Simulation summary

Compound; Symmetry; System; experiment; Functional; Remark; Calculated bandgap energy [eV]
Li₂MgC₂O₆; R3̄; -; -; HSE06@PBE; -; 6.62
MgScIr₄; F4̄3m; under uniaxial strain of +0.5% in the [111] direction; -; OFR2; -; 0.00
Ir2InB; Cmcm; -; -; DFT-PBEsol; -; 0.00
ZnAl₂B₆; P6/mmm; P6/mmm ordering, 50% unlike pairs; -; HSE12s; -; 0.00
Y₄Al₅Zn; Amm2; ε = +1% along [100], all other strain components zero; -; hybrid DFT (HSE06); -; 0.00
RhCo3; P-6m2; -; -; PBEsol+SOC; -; 0.00
CsPF₄; C2; -; -; DD-r2SCANH; -; 8.82
Zr3PtPdNiCd3; P-62m; -; -; DFT (r2SCAN); -; 0.00
AlCo; Pnma; -; AlCo (Pm-3m): band gap = 0 eV (metallic, no gap); HISS; -; 0.00
Cd5HgO6; C2/m; -; -; hybrid DFT (HSE06); doubtful; 0.24
Sr₂Ni₃; P3̄m1; -; -; hybrid DFT (HSE06); -; 0.00
AuCuO₂; R3̄m; -; -; hybrid DFT (HSE06); -; 0.00